Crystal  Space group  Theory  E_form [eV atom⁻¹]  measured
Hf2Pt2GaSb  I-42d  DFT (r2SCAN)  -1.08  -
Nb4GaAl  P4/mcc  DFT (r2SCAN)  -0.28  -
tetragonal La₂Rh₃IrSi₄  No. 115  DFT (r2SCAN)  -1.13  -
rhombohedral Fe₃GaC  No. 166  DFT (r2SCAN)  0.03  -
tetragonal Y₅RuRh₄  No. 123  DFT (r2SCAN)  -0.77  -
monoclinic CuZnGe₂O₆  No. 15  DFT (r2SCAN)  -1.52  -
Sr2ThF8  I4/mmm  DFT (r2SCAN)  -4.30  -
rhombohedral Mg₂Au₄GaSn  No. 166  DFT (r2SCAN)  -0.32  -
orthorhombic Mo₂Rh₅Pt  No. 38  DFT (r2SCAN)  -0.27  -
C14H11N3O5  P-1  r²SCAN+rVV10  -0.12  -
triclinic Ni₅Pt₆  No. 1  DFT (r2SCAN)  -0.08  -
rhombohedral Mg₃Ni₈Sn  No. 160  DFT (r2SCAN)  -0.13  -
monoclinic Ca₂PdP₃  No. 14  DFT (r2SCAN)  -1.01  -
monoclinic FrOsCl₆  No. 15  r²SCAN+rVV10  -1.18  -
triclinic Gd₆RuCl₁₀  No. 2  r²SCAN+rVV10  -2.19  -
Ac6MnGe2S14  P3  r²SCAN+rVV10  -1.95  -
monoclinic lithium rubidium sulfate  No. 14  DFT (r2SCAN)  -2.05  -
calcite-type strontium carbonate  -  DFT (r2SCAN)  -2.41  SrCO3 (Pnma): formation enthalpy -1220.1 kJ/mol (298 K)
monoclinic Tm₂Fe₂Si₂C  No. 12  DFT (r2SCAN)  -0.64  -
rhombohedral Na₂SrSnS₄  No. 161  DFT (r2SCAN)  -1.37  -
tetragonal Ni₅Ir₄Ga₄  No. 87  DFT (r2SCAN)  -0.26  -
rhombohedral KInSbH  No. 160  r²SCAN+rVV10  -0.36  -
tetragonal Ni₂RhPd  No. 123  DFT (r2SCAN)  0.02  -
monoclinic Rb₂SmHoSe₄  No. 10  r²SCAN+rVV10  -2.03  -